Calculated properties

We ran r2SCAN on r2SCAN+rVV10 geometries on a Si atom (in SiH3; bonded to 3 H, and to O of the surface) of reacted Si2H6 (split into SiH3 (on O) and SiH3 (on La)) on clean (0001) surface of hexagonal La₂O₃ (at a coverage of 0.83/nm²) (remark: other products may be lower; a little less sure, as it converged slowly) and found that its Bader atomic charge q(Si) in the core-hole final state, hole charge counted is 2.13 e and its Bader electrons gained by the adsorbate upon core-hole creation (overestimates the charge transfer) is 0.31.

When interstitially incorporated Ag in amorphous Pd₈₀Si₂₀ (initially placed in the largest voids and relaxed, averaged over sites) is calculated with PBEsol on r2SCAN geometries (remark: the same calculation in r2SCAN missed its lab check; a learned potential made the glass; single hops understate the barrier to diffusion), the minimum single-hop barrier is 0.99 eV.

When the Cl dopant at the O site of amorphous In-Zn-O with cation ratio In:Zn = 2:1 (on a fourfold O site with Zn (1.96, 2.04 Å) and In (2.13, 2.20 Å) neighbors in the pristine host, Fermi energy at the conduction band edge, with respect to ½Cl₂ and ½O₂) is calculated with HISS (remark: a learned potential made the glass; not checked against measurements; one site in one model), the ΔEf (charge +1) is 1.66 eV.

When Cr at an interstitial site in Al₂SbAs [#115] (ordered alloy) is calculated with DD-RSH-CAM (remark: a lower state may be missing; a further charge may be stable; this method missed its lab check), the minimum stable charge state is 0.00 e.

We ran r²SCAN on Co substituting for Zn in inverse spinel SnZn₂O₄ [#91] (at the 4a Wyckoff position with 6 O nearest neighbours, average distance 2.13 Å) (remark: this charge state isn't settled) and found that its dNN(Co–O) at q = +2 is 1.90 Å, its Co dopant offset from the lattice site at q = +2 is 0.11 Å, its dNN(Co–O) at q = +1 is 1.95 Å, its Co dopant offset from the lattice site at q = +1 is 0.14 Å, its dNN(Co–O) at q = 0 is 1.98 Å and its Co dopant offset from the lattice site at q = 0 is 0.12 Å.

When a gain peak (mostly the O-H stretch of OH bonded to two Zn) in the infrared difference spectrum (after less before, reacting groups only, field normal to the surface, 20 cm-1 line width) of the step O-H* + O-SiH3* → (O)2SiH2* + H2 (earlier: SiH3(NiPr2) binds at O-H and loses NiPr2 as HNiPr2) on amorphous InGaZnO4 with 6.9 OH per nm² (1.2 nm² cell) is calculated with r2SCAN+rVV10 (remark: such values missed their lab check in r2SCAN+rVV10; one small patch, and a learned potential made the glass; the product may have lower forms), the harmonic frequency is 3769 cm⁻¹.

When one hydrogen atom introduced into the amorphous Cu₆₀Zr₄₀ structure (strongest binding site in one cell, Zr neighbor distances 2.07/2.12/2.12/2.14 Å) is calculated with r²SCAN (remark: a learned potential made the glass), the frequency of the lowest of three localized H vibrations with the host held fixed is 922 cm⁻¹, the H vibrational frequency (host atoms fixed, middle of three modes) is 1092 cm⁻¹ and the H vibrational frequency (frozen host, highest of three modes) is 1135 cm⁻¹.

We ran r²SCAN on an O atom (bonded to 1 Ga and 2 Zn; 2.78 Å from the defect) at an O vacancy (charge +2; the missing O was bonded to 2 Ga and 1 Zn; nearest metals Zn at 2.2 Å, Ga at 2.7 Å, Ga at 3.3 Å, Ga at 3.5 Å and Zn at 3.5 Å) in gallium zinc oxide (amorphous, 2 Ga per 1 Zn) (remark: not checked against measurements; a learned potential made the glass; without the cell's charged background, about 0.2 eV higher per unit of positive charge; with the core hole its sign may differ) and found that its O 1s binding energy shift in the initial-state approximation, relative to the O mean in the pristine film is -0.37 eV and its initial-state oxygen 1s core-electron binding energy minus that of the same atom without the defect is 0.38 eV.

We ran r²SCAN on an N vacancy with added OH near the interface of Si3N4 on the polar faces of GaN (Ga-face GaN(0001)/Si₃N₄, interface no. 1, 1.4 Å on the GaN side) (remark: one site in one model; the passivant doesn't stay bonded at the defect; includes a wider rearrangement of the stack; not checked against measurements) and found that its passivation reaction energy (exothermic negative), exchanging atoms with O₂ and H₂ gas molecules, Fermi level at mid-gap of GaN is -4.03 eV and its passivation energy E_pass (H₂O in, 1/2 H₂ out, negative = exothermic) at midgap Fermi level of GaN is -1.55 eV.

When Ti(N(CH3)2)2Cl2 adsorbed on Al-terminated Al3Ti(110) precovered with 5.0 C2H5 per nm² (lateral cell area: 1.4 nm²) is calculated with RPBE//rev-vdW-DF2 (remark: the same calculation in rev-vdW-DF2 missed its lab check on clean surfaces), the E_ads (negative if bound) is 0.26 eV.

When an O atom (of a hydroxyl; neighbours Zn at 2.10 Å (which has 4 O), In at 2.25 Å (5 O), In at 2.28 Å (6 O); H at 0.973 Å; 0.97 Å from the defect) at interstitial H (charge -1; as a hydroxyl; nearest metals Zn at 2.3 Å, In at 2.6 Å, In at 2.6 Å, Zn at 2.9 Å and In at 3.0 Å) in amorphous In-Ga-Zn-O (In:Ga:Zn = 4:1:1) is calculated with LAK on r2SCAN geometries (remark: such values missed their lab check; a learned potential made the glass; it may ionize in a larger cell; metals trap two of the electrons, and in HSE06 such forms are almost never as stable as charge +1), the NQCC C_Q for ¹⁷O is -6.66 MHz and the EFG asymmetry parameter η is 0.33.

We ran PBEsol on r2SCAN+rVV10 geometries on a slab model of the monoclinic HfO₂ (1̄11) surface (P21/c, free-standing, 6 cation layers) (bare, defects per 44 Å²: 2 Y on Hf and 1 V_O, dopant position: cation layer 1 (surface)) (remark: not checked against measurements) and found that its ΔE_sol (host + bixbyite Y₂O₃ → doped host + monoclinic HfO₂) is -0.356 eV per Y and its doping-induced shift of the dopant-side vacuum level relative to the far-side vacuum level is -1.09 eV.

When an O atom (bonded to 1 In and 2 Ga; 3.13 Å from the defect) at an O vacancy (charge +2; the missing O was bonded to 2 In and 1 Ga; nearest metals Ga at 2.3 Å, In at 2.5 Å, In at 2.6 Å, Zn at 2.9 Å and In at 3.1 Å) in amorphous In-Ga-Zn-O (In:Ga:Zn = 3:2:1) is calculated with HSE06 on r2SCAN geometries (remark: such values missed their lab check; a learned potential made the glass), the NQCC C_Q for ¹⁷O is 4.11 MHz.

When Ni substituting for Cd in CdTe (total magnetic moment 2 μB for q = 0 and 1 μB for q = -1) is calculated with DD-r2SCAN (remark: such values missed their lab check), the Eem^vert (e⁻ capture, initial q = 0) is 0.23 eV, the E_abs for electron photoemission to the conduction band from q = -1 (vertical) is 0.57 eV, the vertical emission energy for radiative hole capture at charge state -1 is 1.23 eV and the vertical photoionization energy for hole emission from charge state 0 is 1.57 eV.

We ran r2SCAN ΔSCF on r2SCAN+rVV10 geometries on an I atom (bonded to Hf) of intact adsorbed HfI4 on hydroxylated anatase TiO2(001), with 4.7 terminal OH per nm² (coverage 0.78 per nm²) (remark: its lab check passed, but had no case like this; the real surface's full reconstruction is left out) and found that its binding energy Eb of the iodine 3d5/2 level with respect to the vacuum level of the surface without adsorbates (calibrated to one measured line) is 624.48 eV.

We ran r²SCAN on the complex formed by Be substituting for Ga and H at an interstitial site in monoclinic Ga₂O₃ (lowest formation energy configuration for each q) (remark: not checked against measurements) and found that its lowest eigenvalue of the elastic dipole tensor in charge state 0 (positive for lattice expansion) is -9.2 eV, its middle principal value of the elastic dipole tensor Pij at q = 0 (positive = expands the crystal) is -8.8 eV and its P1 in the 0 charge state (elastic dipole principal values ordered P1 ≥ P2 ≥ P3, positive for dilatation of the crystal) is -3.5 eV.

When vacancy-mediated Pd diffusion in ZrSi₂ [#63] (substitutional on the Zr site, bound to V_Zr, lattice parameters c < a < b, chemical-potential bounds set by elemental phases or spontaneous vacancies, no competing compounds) is calculated with PBEsol on r2SCAN geometries (remark: the same calculation in r2SCAN missed its lab check; diffusion in real samples may be far faster), the activation energy of diffusion with equilibrium vacancies, Zr-rich is 7.26 eV and the activation energy of diffusion with equilibrium vacancies, Si-rich is 4.98 eV.

When cleavage fracture along a (111) sheet of H_i defects in Ir [#225] (H areal density 31.27 nm⁻², i.e. 2 per 2D primitive cell, uncharged cell, interlayer spacing 2.22 Å at the cut) is calculated with r2SCAN+rVV10 on r2SCAN geometries (remark: not checked against measurements; the guests by themselves already part the crystal), the relaxed work of separation W_sep (both surfaces combined) is -0.047 J m-2.

When an O atom (bonded to 2 In and 1 Ga; 3.96 Å from the defect) at an O vacancy (charge +2; the missing O was bonded to 2 In and 1 Ga; nearest metals In at 1.6 Å, Ga at 2.6 Å, In at 2.6 Å, Ga at 3.1 Å and Ga at 3.6 Å) in indium gallium oxide (amorphous, 1 In per 2 Ga) is calculated with r²SCAN (remark: not checked against measurements; a learned potential made the glass; includes a lasting rearrangement of the glass; without the cell's charged background, about 0.2 eV higher per unit of positive charge; with the core hole its sign may differ), the O 1s binding energy shift in the initial-state approximation, relative to the O mean in the pristine film is -0.03 eV and the initial-state oxygen 1s core-electron binding energy minus that of the same atom without the defect is 0.21 eV.

We ran HSE06-D3(BJ)//r2SCAN+rVV10 on the reaction O-H* + AlCl3 → O-AlCl2* + HCl (first ligand exchange) on OH-terminated amorphous Ta₂O₅ (4.7 OH/nm²) (lateral cell area of 1.27 nm²) (remark: r2SCAN+rVV10 missed its lab check on barriers; a higher saddle may lie on the way; one patch of a glass that a learned potential made) and found that its apparent barrier referenced to separated reactants is -1.86 eV and its backward barrier from an intermediate is 0.59 eV.

We ran HSE06 ΔSCF on r2SCAN+rVV10 geometries on an N atom (in C4H12InN2; bonded to 2 C and In, and to Zn of the surface) of the adsorbed product of the step O-H* + In(NMe2)3 → O-In(NMe2)2* + HNMe2 on hydroxylated (0001) surface of wurtzite ZnO with 5.6 bridging OH groups per nm² (at a coverage of 0.92/nm²) (remark: its lab check passed, but had no case like this; the slab has an unscreened polarization field; the slab's own field lowers the top's lines by roughly 0.2 eV against the substrate's; the product may have lower forms) and found that its binding energy Eb of the nitrogen 1s level with respect to the vacuum level of the surface without adsorbates (calibrated to one measured line) is 401.32 eV.

When gaseous InCl(OtBu) (name: (tert-butoxo)chloroindium) is calculated with binary-encounter-Bethe (BEB) theory on G0W0 levels//ωB97X-D3(BJ) (remark: not checked against measurements), the total electron-impact ionization cross section at 70 eV is 21.1 Å², the total electron-impact ionization cross section at 100 eV is 20.7 Å², the total electron-impact ionization cross section at 200 eV is 16.6 Å², the total electron-impact ionization cross section at 500 eV is 9.93 Å² and the total electron-impact ionization cross section at 1000 eV is 6.07 Å².

When the reaction cyclo[C(CHCH2)CHCHCHCH]* + O* → cyclo[C(CHCH)CHCHCHCH]* + OH* on Rh(100) is calculated with optB88-vdW//rev-vdW-DF2 (remark: not checked against measurements), the surface reaction energy ΔE, each adsorbate in its own cell is 0.03 eV.

We ran transition-state theory on rev-vdW-DF2//r2SCAN+rVV10 on the reaction N-Zr(NEtMe)3* + NH3 → N-Zr(NH2)(NEtMe)2* + HNEtMe (co-reactant's ligand exchange; following N-H* + Zr(NEtMe)4 → N-Zr(NEtMe)3* + HNEtMe; the grafted Zr is bonded to one NH and one NH2 of the surface) on (0001) surface of β-Si₃N₄ covered by 6.0 NH₂ and 6.0 NH per nm² (lateral cell area of 1.50 nm²) (remark: r2SCAN+rVV10 missed its lab check on barriers) and found that its log10 of the reaction rate per free site in s⁻¹ from the gas at 1 Torr and 100 °C is -0.2, its log10 of the reaction rate per free site in s⁻¹ from the gas at 1 Torr and 200 °C is 0.4, its log10 of the reaction rate per free site in s⁻¹ from the gas at 1 Torr and 300 °C is 0.8, its log10 of the reaction rate per free site in s⁻¹ from the gas at 1 Torr and 400 °C is 1.1, its log10 of the surface reaction rate constant in s⁻¹, starting from the adsorbed state, at 100 °C is 2.8 and its log10 of the surface reaction rate constant in s⁻¹, starting from the adsorbed state, at 200 °C is 4.9.

We ran r2SCAN+rVV10 on one Ru adatom on the clean monoclinic WO₃(001) surface (unreacted with the surface) (remark: this method missed its lab check) and found that its atomic binding energy to the surface, referenced to the atom in vacuum (positive if bound) is 3.60 eV.

We ran DD-r2SCAN on the complex formed by As substituting for Si and C substituting for O in alpha-quartz SiO₂ [#154] (total magnetic moment 1 μB for q = 0 and 0 μB for q = -1) (remark: it has rearranged away from the named sites; such values missed their lab check) and found that its luminescence band width at 0 K for capture of an electron by the defect with charge 0 is 0.64 eV and its photoluminescence linewidth at 0 K for recombination of a valence-band hole with the defect in charge state -1 is 0.64 eV.

We ran r²SCAN on diamond-structure Si (Fd-3m) in which Mn replaces 1.56% of the atoms (N_Mn = 7.7×10²⁰ cm⁻³) (neutral impurities periodically arranged on sites of -43m symmetry, undoped crystal's r2SCAN cell dimensions, no spin-orbit interaction) (remark: not checked against measurements) and found that its magnetic moment per dopant atom is 3 μB, its magnetic moment of the manganese atom is 3.51 μB and its magnetic moment on the neighbours of Mn is -0.32 μB.

We ran r²SCAN on scandium-doped Hf₀.₅Zr₀.₅O₂, antipolar orthorhombic phase (Pbca), 12.5% of cation sites doped, 3.12% of oxygen sites vacant as compensation (on a (001) polar-phase template at 0% epitaxial strain, in its own energetically favored orientation, one Hf₁₄Zr₁₄Sc₄O₆₂ quasirandom configuration) (remark: not checked against measurements) and found that its shortest lattice parameter of the pseudocubic cell is 5.054 Å, its length of the middle pseudocubic axis is 5.092 Å and its longest pseudocubic lattice parameter is 5.235 Å.

We ran transition-state theory on RPBE//r2SCAN+rVV10 on the etch step (*Ge)3Ge(OCH3) + H2O(g) → (*Ge)2Ge(OCH3)(OH) + *GeH (H2O breaking the Ge-Ge back bond) on Ge(111) with a single hydrogen atom chemisorbed on each first-layer germanium atom (1.25 nm² slab model) (remark: r2SCAN+rVV10 missed its lab check on barriers) and found that its log10 of the reaction rate per free site in s⁻¹ from the gas phase at 1 Torr and 25 °C is -34.7, its log10 of the reaction rate per free site in s⁻¹ from the gas phase at 1 Torr and 250 °C is -18.8 and its log10 of the reaction rate per free site in s⁻¹ from the gas phase at 1 Torr and 600 °C is -10.1.

When a C atom (in C7H12NZr; bonded to 3 H and N; one of 2 alike) of the adsorbed product of the step O-Zr(C5H5)(NMe2)2* → O-ZrH(C5H5)(NMe2)* + MeN=CH2 (earlier: ZrCp(NMe2)3 binds at O-H and loses NMe2 as HNMe2) on OH-terminated m-ZrO₂(1̄11) (4.5 bridging OH nm⁻²) (at a coverage of 0.75/nm²) is calculated with r2SCAN ΔSCF on r2SCAN+rVV10 geometries (remark: its lab check passed, but had no case like this; the product may have lower forms), the binding energy Eb of the carbon 1s level with respect to the vacuum level of the surface without adsorbates (calibrated to one measured line) is 290.07 eV.

We ran PBE0-D3(BJ)//ωB97X-D3(BJ) on gaseous Co2(CO)8 (name: dicobalt octacarbonyl) (remark: not checked against measurements) and found that its first VDE of the corresponding monoanion is 2.81 eV.

When a surface Hf atom (bonded to 3 O and 3 F, and to C of the adsorbate; 2.7 Å below the adsorbate-free surface's top heavy atom) beside intact adsorbed CO on amorphous HfO2 with 6.7 F per nm² (coverage 0.84 per nm²) is calculated with PBEsol ΔSCF on r2SCAN+rVV10 geometries (remark: its lab check passed, but had no case like this; one small patch, and a learned potential made the glass; the surface is metastable, as it has a lower form; less sure for a transition metal in a compound), the ΔBE(Hf 4f7/2) vs. the substrate peak is 0.73 eV.